## HfNi5 (space group F-43m), Pt substituting for Ni (16-fold site), 1 in 20
DFT-PBE results
remark: doubtful
N(E) within ~0.4 eV of EF: 1.062 states/eV per atom

## Mg4CdS5 (space group I-4m2, no. 119), (100) slab, 8.1 Å film
DFT-HSE06 results
calculated VBM–CBM gap: 3.7 eV

## AlIn2Ga9N12 (space group P31m, no. 157)
PET-OMat-S+D3(BJ) (machine-learned potential) results
formation enthalpy: -0.6 eV per atom

## WMoSe2Te2 (space group Pm, no. 6), Sb on the Se site (site 3 of 4), 25% Sb
r²SCAN+rVV10 results
N(E) within ~0.4 eV of EF: 0.353 states/eV per atom

## Al2SeS (space group P-6m2, no. 187), neutral Al monovacancy (next to 1 Al and 3 Se), 32-atom cell
PBE+D3(BJ) results
average outward movement of the atoms coordinating the defect site: -0.677 angstrom
maximum host-atom displacement: 1.246 angstrom

## pyrite-type PtP2 (space group Pa-3, no. 205), (001) slab, 5.7 Å film
DFT-r2SCAN results
surface energy σ: 1.3 J/m^2

## NbWS4 (space group Pm, no. 6)
PET-MAD-S 1.6 (machine-learned potential) results
remark: doubtful: it includes the strain energy of another functional's geometry
formation enthalpy: -1.1 eV per atom

## HfSnSi2O8 (space group I-4m2, no. 119), Ga on the Si site (site 2 of 2), 1 in 6
DFT-PBEsol results
length of lattice vector a: 6.541 angstrom
cell parameter along the c axis: 6.120 angstrom
average distance from the dopant site to its 4 nearest neighbors: 1.808 angstrom
volume change per atom: 1.750 %

## MoIr (space group P-6m2, no. 187), (11-20) slab, 9.6 Å film
DFT-PBEsol results
N(E) within ~0.2 eV of EF: 0.983 states/eV per atom

## SiC3 (space group P-4m2, no. 115)
MACE-MPA-0 (machine-learned potential) results
remark: doubtful: the cell and its end members may not have kept one structure
mixing energy relative to Si and C in the Fd-3m structure: 428.4 meV per atom

## MgCd2HgSe4 (space group Pmm2, no. 25)
MACE-MPA-0 (machine-learned potential) results
atomic volume: 30 Å³ per atom

## Sm-type Li, (11-20) slab, 6.1 Å film
vdW-DF-cx results
N(E) within ~0.4 eV of EF: 0.550 states/eV per atom

## In2GaPAs2 (space group P3m1, no. 156), (11-20) slab, 8.3 Å film
DFT-PBEsol results
CBM depth below vacuum: 4.0 eV

## hexagonal close-packed Ni
WC results
remark: doubtful
⟨vF⟩: 1.993 10⁵ m/s

## Li2TaNbO6 (space group R-3, no. 148)
SevenNet-0 (machine-learned potential) results
K0: 126 GPa

## BaBiO2Cl (space group Cmcm, no. 63), (100) slab, 5.8 Å film
MACE-MPA-0 (machine-learned potential) results
surface energy σ: 0.6 J/m^2

## 2H-WSSe, 2D slab, 1 layer
PET-OMat-S+D3(BJ) (machine-learned potential) results
cleavage energy Ecl: 0.6 J/m^2

## alpha-alane (AlH3), (11-20) slab, 4.5 Å film
AM05 results
CBM depth below vacuum: 3.4 eV

## Sc2AlN3 (space group P-3m1, no. 164), (10-10) slab, 5.4 Å film
DFT-PBEsol results
CBM depth below vacuum: 3.2 eV

## NbSiAs (space group P4/nmm, no. 129), (100) slab, 10.4 Å film
DFT-PBE results
remark: doubtful: it includes the strain energy of another functional's geometry
surface energy σ: 1.9 J/m^2

## NaCrSe2 (space group R-3m, no. 166), (11-20) slab, 5.6 Å film
DFT-r2SCAN results
surface energy σ: 0.8 J/m^2

## TiMoN2 (space group P-3m1, no. 164), (10-10) slab, 12.3 Å film
DFT-PBEsol results
calculated VBM–CBM gap: 0.0 eV

## OsSe2 (space group Pa-3), (001) surface, 8.9 Å film
DFT-PBEsol results
surface energy σ: 1.4 J/m^2

## ThAl3 (space group P63/mmc, no. 194), neutral Th antisite on the Al site, 24-atom cell, Th-rich
DFT-r2SCAN results
energy of formation: 1.6 eV

## HfNbSe4 (space group P2/m, no. 10), 2D slab, 2 layers
DFT (LDA) results
remark: doubtful
N(E) within ~0.2 eV of EF: 0.466 states/eV per atom

## trigonal Te (space group P3121, no. 152), (0001) slab, 10.0 Å film
DFT-PBEsol results
avg. NN distance rNN: 2.801 angstrom
separation of the film's two opposite outermost atomic planes: 7.260 angstrom
closest atom–atom distance: 2.726 angstrom

## SnSiO4 (space group P-421m, no. 113), neutral O monovacancy (4-fold site), 24-atom cell
DFT-PBEsol results
average outward movement of the atoms coordinating the defect site: -0.149 angstrom
maximum host-atom displacement: 0.548 angstrom

## half-Heusler MnCoSb (space group F-43m, no. 216), Cu on the Co site, 1 in 8
DFT-PBEsol results
N(E) within ~0.4 eV of EF: 0.571 states/eV per atom
total spin magnetic moment of the cell: 26.27 Bohr magnetons
max. atomic spin moment ms: 3.576 Bohr magnetons

## Ba2ZrTiO6 (space group P4mm, no. 99), neutral Ba antisite on the Zr site, 40-atom cell
DFT-PBE results
remark: doubtful: the moment doesn't fit the electron count, so bands are partly filled on this k-mesh
total spin magnetic moment of the cell: 0.611 Bohr magnetons
max. atomic spin moment ms: 0.079 Bohr magnetons

## diamond-cubic Ge (space group Fd-3m), (311) surface, 8.7 Å film, hydrogen-capped
DFT-HSE06 results
calculated smallest valence-to-conduction band gap at the same k-point: 2.105 eV

## Mg2CdZnO4 (space group P3m1), (11-20) surface, 8.4 Å film
DFT-HSE06 results
calculated smallest valence-to-conduction band gap at the same k-point: 2.977 eV

## collapsed tetragonal CaFe2As2 (space group I4/mmm, no. 139), (101) slab, 11.0 Å film
DFT-PBE results
remark: doubtful
N(E) within ~0.2 eV of EF: 1.028 states/eV per atom